Computed values

monolayer WSe2/a-Hf0.8Sc0.2O1.9 interface by r²SCAN with hybrid band edges (remark: a learned potential made the glass; this method failed its lab check) => conduction band step from the semiconductor to the insulator 1.656 eV, valence band step from the insulator to the semiconductor 2.814 eV
AlGaAs (Al content 75%)/AlAs heterojunction on Al0.75Ga0.25As(001) by HSE06+SOC => conduction band step from the first layer to the second layer -0.139 eV, valence band step from the second layer to the first layer 0.151 eV, calculated band gap Eg of the first layer 1.976 eV, calculated band gap Eg of the second layer 1.988 eV
WSeS/ZrSSe van der Waals heterostructure by r²SCAN+rVV10 with HSE06 band edges => conduction band step from the bottom layer to the top layer 0.925 eV
P2/c MgWO4(11-1) covered by Fm-3m LaSb(100) by r²SCAN+rVV10 with HSE06 band edges (remark: this method failed a lab check: a barrier's change between two metals on one substrate) => n-type SBH 0.31 eV, p-type SBH 4.50 eV
RuGa/Si(110) metal-semiconductor junction by r2SCAN => interfacial energy γ -0.22 J/m²
a-ZrO2 with a crystalline Ta3Nb overlayer, with 7 O/nm² at the interface by r2SCAN (remark: a learned potential made the glass) => work function of the metal surface exposed by separating the interface 4.860 eV, unrelaxed work of adhesion 2.298 J/m²
NiSi/InAlAs2(110) metal-semiconductor junction by r2SCAN => interfacial energy γ 1.11 J/m²
a-ZrO2 with a W3Zr overlayer by r2SCAN (remark: a learned potential made the glass; this method failed a lab check: effective work function on HfO₂) => Φm,eff 3.781 eV
In/AlAs(001) metal-semiconductor junction by r2SCAN => interfacial energy γ 0.39 J/m²
substitutional Sb on the Si site at the IrSi(001)/Si(111) interface, 1.3×10¹⁴ per cm² by HSE06 (remark: the contact is strongly strained; an idealized interface; the same calculation in r2SCAN failed its lab check) => relative energy when substituting for Si in the bulk-like region of Si (main interface site = 0) 1.00 eV, dopant energy on the Si lattice site in the third Si atomic layer from the interface, relative to the primary interface site 0.48 eV, energy on the substitutional site in the first atomic layer of Si relative to the main interface site 0.00 eV, energy at the Si site in bulk IrSi relative to the main interface site 0.40 eV
HfOs/Si(001) metal-semiconductor junction by r²SCAN with HSE06 band edges (remark: this method failed its lab check) => n-type SBH 0.33 eV, p-type SBH 0.79 eV
Hf2Cu/InAlP2(001) metal-semiconductor junction by r2SCAN => interfacial energy γ -0.42 J/m²
F-43m AgI(100) on F-43m CdTe(100), fit 2 by r²SCAN+rVV10 => ideal work of separation 0.99 J/m², smallest atom-to-atom distance between the two slabs 2.72 angstrom, interface dipole energy 0.36 eV
BaCr on amorphous HfO2 by r²SCAN with HSE06 band edges (remark: a learned potential made the glass; doubtful) => p-type SBH 4.576 eV
P42/mnm MgF2(101) on P21/c ZrO2(110) by r²SCAN+rVV10 => work of separation W_sep 1.23 J/m², shortest nearest-neighbour distance across the interface 1.95 angstrom, interface dipole potential 0.73 eV
MgAu/3C-SiC(001) metal-semiconductor junction by r²SCAN with HSE06 band edges (remark: this method failed its lab check) => n-type SBH 0.40 eV, p-type SBH 1.82 eV
Fe(110) on MgSiN2(100) (β-NaFeO2 structure) by r²SCAN+rVV10 (remark: this method failed its lab check) => work of separation W_sep 2.60 J/m², work of adhesion (capped at twice the metal surface energy) 2.60 J/m², wetting angle 95 deg
NbB2/Si(110) metal-semiconductor junction by r²SCAN with HSE06 band edges (remark: this method failed its lab check) => n-type SBH 0.49 eV, p-type SBH 0.62 eV
P6_3mc ZnS(0001)A [4H polytype] grown on R-3m SnSb2Te4(0001) by r²SCAN+rVV10 with HSE06 band edges => valence band step from the substrate to the film -1.97 eV, conduction band step from the substrate to the film 1.26 eV
Ni3Ge/c-BN(001) metal-semiconductor junction by r2SCAN => interfacial energy γ 4.08 J/m²
I41/amd Mo2N(001) on Fm-3m ErSb(100) by r²SCAN+rVV10 => work of separation W_sep 2.81 J/m², shortest nearest-neighbour distance across the interface 2.29 angstrom, contact potential difference -0.41 eV
interface between Ir(111) and LaGaO3(100) by r²SCAN+rVV10 (remark: this method failed a lab check: a work of adhesion's change between two substrates) => work of separation W_sep 1.46 J/m², work of adhesion (capped at twice the metal surface energy) 1.46 J/m², wetting angle 120 deg
Fm-3m MnS(100) grown on Pmc2_1 ScAlN2(010) [wurtzite (10-10)] by r²SCAN+rVV10 with HSE06 band edges => valence band step from the substrate to the film 0.57 eV, conduction band step from the substrate to the film -0.83 eV
TiPt3/6H-SiC(000-1) metal-semiconductor junction by r²SCAN with HSE06 band edges (remark: this method failed its lab check) => n-type SBH 0.72 eV, p-type SBH 2.19 eV